dysprosium palladium silicide (DyPd2Si) (#62) by r2SCAN -> σ_abs/V for a small spherical nanoparticle in water at λ = 400–700 nm 17 μm²/μm³, σ_abs/V for a small spherical nanoparticle in water at λ = 700–1350 nm 4.9 μm²/μm³